DFT results

1. MoTlO₄ [Cmmm, no. 65]: MS2 density of states N(E) averaged over approximately EF ± 0.2 eV 0.058 states/eV per atom, degree of spin polarisation around EF 90.03 %, max. atomic spin moment ms 0.878 Bohr magnetons
2. CoPtRu₂Al₄ [P4mm, no. 99], using the CoPtNi₂Al₄ cell parameters: PBEsol density of states N(E) averaged over approximately EF ± 0.2 eV 0.490 states/eV per atom
3. NiCuAl₃ [Imm2, no. 44]: r2SCAN density of states N(E) averaged over approximately EF ± 0.2 eV 0.266 states/eV per atom
4. Zr2TiS2Se4 [P3m1]: optB86b-vdW density of states N(E) averaged over approximately EF ± 0.2 eV 0.156 states/eV per atom